Calculated properties

When Sr$_{2}$MgAsP in No. 36 is calculated with r2SCAN+rVV10 and r2SCAN (remark: signs depend on the cell's orientation), the piezoelectric charge coefficient d15 is 0.3 pC/N, the piezoelectric charge coefficient d24 is -13.2 pC/N, the piezoelectric charge coefficient d31 is 1.5 pC/N, the piezoelectric charge coefficient d32 is -8.2 pC/N and the piezoelectric charge coefficient d33 is 7.4 pC/N.
When La2MnZnAs2O2 in P-4m2 (at 600 K) is calculated with r²SCAN, the Λ$_{median}$ of heat-carrying phonons is 15 nm, the median v$_{g}$ (heat carriers) is 2.4 km s⁻¹ and the κ-weighted median phonon relaxation time is 6.8 ps.
When CaSO4 in P6222 is calculated with r²SCAN, the highest longitudinal-optic (LO) polar mode frequency is 1231 cm-1.
When Ni$_{3}$PdO$_{6}$ in No. 146 (at 300 K) is calculated with r2SCAN+U, the lattice thermal conductivity along the a axis within a single 100 nm grain is 11 W/m·K, the b-axis lattice thermal conductivity of a single 100 nm grain is 11 W/m·K and the lattice thermal conductivity along the c axis within a single 100 nm grain is 9.8 W/m·K.
When BaAg in No. 62 is calculated with r²SCAN, the 1D u$_{rms}$(Ba) at 0 K is 0.046 Å and the 1D u$_{rms}$(Ag) at 0 K is 0.051 Å.
When Cu$_{6}$GeNbS$_{8}$ in No. 186 (at 600 K) is calculated with r²SCAN (remark: metallic, and in good metals electrons carry most of the heat; the lattice part leaves out scattering by electrons, so may be too high), the κ$_{L}$,a is 2.4 W/m·K, the lattice thermal conductivity along the b axis is 2.4 W/m·K and the lattice thermal conductivity along [001] is 1.8 W/m·K.
When fluorite-type PtAl2 in Fm-3m is calculated with PBEsol + SOC, the superconducting transition temperature for μ* = 0.10 is 0.64 K and the superconducting transition temperature for μ* = 0.16 is 0.00 K.
We ran HSE on Mg$_{4}$P$_{6}$ON$_{12}$ in No. 217 and found that its electronic contribution to the dielectric constant is 3.54, its index of refraction is 1.88, its birefringence is 0.000, its electronic zero-frequency reflectivity R(0) is 0.094 and its high-frequency polarizability α$_{∞}$ is 29.0 Å³ per formula unit.
When holes in AgO in I41/a is calculated with r2SCAN + SOC (remark: The undoped crystal's own electrons and holes change the coefficient by 10 μV/K or more up to 10¹⁹ per cm³ at 300 K, up to 10²⁰ at 600 K and up to 10²¹ at 900 K, and the second set's often at heavier doping and lower temperature too. Those values, of which some even have their sign reversed, hang on the gap, and on giving electrons and holes the same relaxation time. r2SCAN usually makes a gap too narrow. HSE06 gives these bands a gap of 0.89 eV), the thermoelectric power (TEP) at 900 K with doping of 1e+18 per cubic centimetre is -14 μV K⁻¹, the thermoelectric power (TEP) at 900 K with doping of 1e+19 per cubic centimetre is -8 μV K⁻¹, the thermoelectric power (TEP) at 900 K with doping of 1e+20 per cubic centimetre is 51 μV K⁻¹ and the thermoelectric power (TEP) at 900 K with doping of 1e+21 per cubic centimetre is 177 μV K⁻¹.
When conduction electrons in YScO$_{3}$ (yttrium scandate) in No. 74 is calculated with r2SCAN + SOC, the thermoelectric power (TEP) at 900 K with doping of 1e+18 per cubic centimetre is -640 μV K⁻¹, the thermoelectric power (TEP) at 900 K with doping of 1e+19 per cubic centimetre is -443 μV K⁻¹, the thermoelectric power (TEP) at 900 K with doping of 1e+20 per cubic centimetre is -257 μV K⁻¹ and the thermoelectric power (TEP) at 900 K with doping of 1e+21 per cubic centimetre is -130 μV K⁻¹.
We ran r²SCAN on BiAsO4 in I41/a (at 600 K) and found that its 50% quantile of the κ$_{L}$-weighted phonon frequency distribution is 84 cm-1 and its 90% quantile of the κ$_{L}$-weighted phonon frequency distribution is 401 cm-1.
We ran r²SCAN on La$_{3}$AuSiS$_{7}$ in No. 173 (remark: signs depend on the cell's orientation) and found that its piezoelectric charge coefficient d14 is 2.9 pC/N, its piezoelectric charge coefficient d15 is 7.0 pC/N, its piezoelectric charge coefficient d31 is 4.5 pC/N and its piezoelectric charge coefficient d33 is -6.8 pC/N.